DFT results

NiSi (nickel monosilicide) [#62], Na hopping between interstitial positions, lattice constants ordered as b < a < c by r²SCAN (remark: not checked against measurements) → migration energy along [010] 1.86 eV, migration barrier in all three dimensions 1.97 eV, transition-state solution energy of Na, highest saddle, vs. elemental bulk Na 5.91 eV, ΔE (true interstitial − most stable form, on a host atom's site) 0.48 eV, Em for the direct interstitial mechanism, solute never residing on a host site 1.69 eV